First-principles data

* benitoite-type BaSi4O9: MACE-MPA-0 (machine-learned potential) heat of formation -3.01 eV per atom
* H2V2O5 (C2/m), (100) surface, 11.9 Å film: r2SCAN+D3(BJ) surface energy γ 0.69 J/m^2
* Ga2InMgAu4Y8 (P2/m, monoclinic): PET-MAD-S 1.6 (machine-learned potential) heat of formation -0.72 eV per atom
* CoIr2Ge4 (C2/m, monoclinic), (110)-oriented surface, t_film = 9.8 Å: SevenNet-l3i5 (machine-learned potential) surface energy γ 1.13 J/m^2
* TiTaNb2Co12 (R3m), neutral Co-on-Nb antisite (site 2 of 2), 48-atom cell: GGA-PBEsol DOS near EF (about ±0.4 eV) 1.238 states/eV per atom, spin polarisation near the Fermi level -2.95 %, total magnetic moment per cell 6.863 Bohr magnetons, maximum atom-resolved spin moment 1.776 Bohr magnetons
* Ti7TaC4 (R3m), neutral C vacancy (next to 6 Ti), 24-atom cell: r²SCAN DOS near EF (about ±0.4 eV) 0.684 states/eV per atom
* SnGe5 (P2_1, monoclinic), In substitutional on Ge (In_{Ge}) (site 5 of 5), on 1 of 20 sublattice sites: vdW-DF3-opt1 (remark: doubtful: it includes the strain energy of another functional's geometry) substitutional energy 0.51 eV
* InFeZr2 (P4/mmm, tetragonal): MACE-MPA-0 (machine-learned potential) c44 19.25 GPa, Poisson's ratio from the Hill-averaged bulk and shear moduli 0.384